| Compound | Case | Method | Remark | Fermi level above the amorphous HfO2 VBM at which charge states +1 and -1 have equal formation energy [eV] | Fermi level above the amorphous HfO2 VBM at which charge states -1 and -3 have equal formation energy [eV] |
|---|---|---|---|---|---|
| near-interfacial V_O defect with one H atom added, a-HfO2 on a-SiO2 | distance from interface 1 into the amorphous HfO2: 2.0 Å | r2SCAN | one site in one model; the glass itself may hold the carrier; includes a wider rearrangement of the stack; the same calculation in HSE06 missed its lab check | 3.95 | 4.14 |